Simulation summary

amorphous In-Ga-Zn oxide (In:Ga:Zn = 3:2:1), In atom (bonded to 5 O; to 6 O without the defect; 2.61 Å from the defect) at an O vacancy holding one H (charge -1; as H on metal; the missing O was bonded to 2 In, 1 Ga and 1 Zn; nearest metals Zn at 1.8 Å, Ga at 2.0 Å, In at 2.2 Å, In at 2.6 Å and In at 3.3 Å); r2SCAN (remark: such values missed their lab check, which had only other elements; a learned potential made the glass; it may ionize in a larger cell; metals trap two of the electrons, and in HSE06 such forms are almost never as stable as charge +1; includes a lasting rearrangement of the glass); C_Q (e²qQ/h) of ¹¹⁵In 253 MHz; EFG asymmetry parameter η 0.84
second intermediate in the aqueous cleavage of the Zr-O bond of Zr(OSiH3)2(OH)-OSiH3 (a cluster model of a silicate of Zr) by F⁻, 3 further explicit waters, etchant at 1 mol/L, a path on which the metal first binds the new group; at this point: with the bond whole and a new group other than water on the metal; B3LYP-D4/C-PCM; r(Zr–O_leaving) 2.352 Å; zirconium–fluorine distance in the new bond 2.039 Å; entering group–reaction centre–leaving group bond angle 85 °
monolayer GeTe in the SnS structure, uniform P reversal with clamped lattice, s the all-atom path length; r²SCAN+rVV10 (remark: not checked against measurements); off-centre displacement of the metal atoms along the armchair axis at s = 0.08 Å 0.30 Å; off-centre displacement of the metal atoms along the armchair axis at s = 0.17 Å 0.24 Å; off-centre displacement of the metal atoms along the armchair axis at s = 0.25 Å 0.17 Å; off-centre displacement of the metal atoms along the armchair axis at s = 0.34 Å 0.09 Å; off-centre displacement of the metal atoms along the armchair axis at s = 0.45 Å 0.00 Å
Si2CN4 (silicon carbodiimide nitride) in Aea2, Pb dopant on a C site (Pb_C); DD-RSH-CAM (remark: a lower state may be missing; a further charge may be stable; the carriers may be the host's own; a charge may not be stable); lowest stable charge state -4 e
the reaction SiCl3N(C(CH3)(NCH3))(CH3)* → Me-amd* + SiCl3* on Ni/Si-terminated NiSi(010) (axes b < a < c), Me-amd: N,N'-dimethylacetamidinate; optB88-vdW//rev-vdW-DF2 (remark: the same calculation in rev-vdW-DF2 missed its lab check; a lower, chelated state may have been missed; the saddle is mainly another motion than the bond's breaking); transition-state energy relative to the adsorbed reactant 1.19 eV
GaN(10-10) passivated with one OH group on every outermost Ga and one H atom on every outermost N, band of the antisymmetric Ga-N stretch of NH bonded to three Ga (mixed with the Ga-O stretch of OH bonded to Ga; 11 modes per cell), in-plane cell area of 1.0 nm²; PBEsol (remark: less sure, as it couples to atoms that were held); mean harmonic wavenumber weighted by IR intensity 575 cm⁻¹
bilayer of ZrSSe (S-Zr-Se from the bottom) in AbC BcA stacking, stacking sequence read from the bottom up, capital letters denote anions; r²SCAN+rVV10 (remark: not checked against measurements); calculated electronic band gap 0.90 eV
amorphous In2O3, O atom (bonded to 3 In; 2.35 Å from the defect) at interstitial H (charge +1; as a hydroxyl; nearest metals In at 2.7 Å, In at 2.7 Å, In at 2.7 Å, In at 3.2 Å and In at 3.8 Å); HSE06 on r²SCAN geometries (remark: such values missed their lab check; a learned potential made the glass; the structure isn't a minimum in HSE06); ¹⁷O quadrupolar coupling constant C_Q 5.65 MHz